First-principles data

| Crystal | Space group | Method | Result |
|---|---|---|---|
| CuLiNa2O2 | No. 136 | r²SCAN + spin-orbit coupling | valence-band spin-splitting energy 0.00 meV; α (VB spin splitting) 0.00 eV Å; conduction band spin-splitting energy 0.00 meV; spin-splitting parameter α of the conduction band 0.00 eV Å |
| Na5LiO2Se | P4/mmm | r²SCAN + spin-orbit coupling | valence-band spin-splitting energy 0.00 meV; α (VB spin splitting) 0.00 eV Å; conduction band spin-splitting energy 0.00 meV; spin-splitting parameter α of the conduction band 0.00 eV Å |
| Mg2SiSe4 | No. 121 | r²SCAN + spin-orbit coupling | valence-band spin-splitting energy 55 meV; conduction band spin-splitting energy 0.00 meV |
| C22H28Cl6O2Sn2 | No. 2 | r²SCAN + spin-orbit coupling | valence-band spin-splitting energy 0.00 meV; α (VB spin splitting) 0.00 eV Å; conduction band spin-splitting energy 0.00 meV; spin-splitting parameter α of the conduction band 0.00 eV Å |